Simulation summary

crystal  space group  case  experiment  theory  result
TiFeGe  P63/mmc  -  -  MACE-MPA-0 (machine-learned potential)  Voigt–Reuss–Hill shear modulus 51.36 GPa; Young's modulus (Voigt–Reuss–Hill average) 138.8 GPa; elastic modulus C11 278.9 GPa; elastic modulus C12 162.1 GPa; elastic modulus C13 86.82 GPa; elastic modulus C33 207.7 GPa
Sn3HfSSe7  Cm  -  -  GW (G₀W₀@r²SCAN)  theoretical Eg 0.6 eV
Sr3Ta2TiO9 (strontium tantalum titanium oxide)  P-3m1  under uniaxial strain of -1.6% in the [11-20] direction  -  DFT-HSE06  theoretical Eg 0.0 eV
Sn2SeTe  Pmn21  in the unit cell of Ge2SeTe  -  MGGAC  average DOS within approximately ±0.2 eV of the Fermi level 0.040 states/eV per atom
Ca2AuO2I  R-3m  ε_biax = -0.75% in the (10-10) plane  -  DFT-PBEsol  mean atomic volume 21 Å³ per atom
C2HgN2Se2  C2/m  at 2 gigapascals  -  GLLB-SC  conduction-band effective mass 0.76 m_e
theta-alumina  -  under uniaxial strain of +2.4% in the [100] direction  -  mBJ  harmonic average of the effective mass of holes over crystal directions 4.164 m_e
Sc5Pt4Mg  P4/mmm  -  -  MACE-MPA-0 (machine-learned potential)  Voigt–Reuss–Hill shear modulus 33.12 GPa; Young's modulus (Voigt–Reuss–Hill average) 88.00 GPa; elastic modulus C11 132.0 GPa; elastic modulus C12 86.92 GPa; elastic modulus C13 71.74 GPa; elastic modulus C33 84.15 GPa
RuZrNbN2 (ruthenium zirconium niobium nitride)  R3m  -  -  PET-OMat-S (machine-learned potential)  formation enthalpy -0.8 eV atom⁻¹
Ta2Sn3Se10  P-3m1  -  -  r²SCAN+D3(BJ)  average DOS within approximately ±0.4 eV of the Fermi level 0.275 states/eV per atom
HfMo2TiO8 (hafnium molybdenum titanium oxide)  P2/m  -  -  DFT-HSE06  net magnetic moment μ 0.3 μ_B/atom
MnRhCoGe (manganese rhodium cobalt germanide)  F-43m  under uniaxial strain of +2% in the [111] direction  -  AM05  average DOS within approximately ±0.2 eV of the Fermi level 0.308 states/eV per atom; Fermi-surface average of vF 5.394 10⁵ m/s; spin polarization near the Fermi level 73.58 %; largest local magnetic moment (spin contribution) 3.261 Bohr magnetons
Heusler MnCo2Sn  -  under uniaxial strain of +3% in the [110] direction  unstrained MnCo2Sn (L2_1, Fm-3m): ordered moment 3.6 μB (for Mn)  DFT (LDA)  average DOS within approximately ±0.2 eV of the Fermi level 0.339 states/eV per atom; Fermi-surface average of vF 5.106 10⁵ m/s; spin polarization near the Fermi level 73.73 %; largest local magnetic moment (spin contribution) 3.065 Bohr magnetons; magnetocrystalline anisotropy K per atom (K > 0 for an easy axis) 0.019 meV per atom; MAE density (easy axis if positive) 0.238 MJ/m³
GdCoPbSi2 (gadolinium cobalt lead silicide)  Aem2  -  -  DFT-HSE06  average DOS within approximately ±0.4 eV of the Fermi level 0.293 states/eV per atom; spin polarization near the Fermi level 1.81 %; largest local magnetic moment (spin contribution) 7.094 Bohr magnetons
vacancy-ordered double perovskite cesium tellurium iodide  -  -  -  DD-r²SCANH  theoretical minimum direct band gap 3.102 eV
InVO4  Cmcm  at 10 GPa  -  DSH  theoretical minimum direct band gap 6.319 eV